Q: What does r²SCAN give for Ta$_{2}$N (space group P$\bar{3}$1m, No. 162)?
A: The K$_{0}$ is 298 GPa.
Experiment gives Ta2N (phase not stated) a bulk modulus of 360 GPa.